DFT results

Within r²SCAN, an O atom (bonded to 1 In and 2 Zn; to 2 In and 2 Zn without the defect; 2.02 Å from the defect) at interstitial H (charge -1; as a hydroxyl; nearest metals Zn at 2.4 Å, Ga at 2.5 Å, Zn at 3.0 Å, In at 3.2 Å and Ga at 3.3 Å) in amorphous multicomponent oxide with In, Ga and Zn cations in a mole ratio of 4:2:3 (remark: not checked against measurements; a learned potential made the glass; it may ionize in a larger cell; metals trap two of the electrons, and in HSE06 such forms are almost never as stable as charge +1; includes a lasting rearrangement of the glass; without the cell's charged background, about 0.2 eV higher per unit of positive charge; with the core hole its sign may differ) is found to have an initial-state O 1s binding-energy shift (relative to its element's mean in the defect-free film) of -0.56 eV and an initial-state O 1s binding-energy shift (relative to the same atom without the defect) of -0.50 eV.